Computed values

We ran HSE06 on r2SCAN geometries on a Zn atom (neighbours O at 1.85, 1.96, 1.99 and 2.04 Å; nearest metal In at 3.08 Å; 3.91 Å from the defect) at interstitial H (charge 0; as H on metal; nearest metals Zn at 1.7 Å, Zn at 1.7 Å, Ga at 3.0 Å, Zn at 3.3 Å and In at 3.4 Å) in low-density amorphous structure of InGaZnO4 at 5.53 grams per cubic centimetre (remark: a learned potential made the glass; the structure isn't a minimum in HSE06; the isotropic part lacks core polarization; this form is never the stable one in HSE06) and found that its ⁶⁷Zn Fermi contact coupling constant is 10.6 MHz, its ⁶⁷Zn hyperfine coupling A_xx (smallest-magnitude principal value) is 8.5 MHz, its principal value of A(⁶⁷Zn) with the second-largest magnitude is 9.2 MHz and its largest-magnitude principal value of the ⁶⁷Zn hyperfine tensor is 14.1 MHz.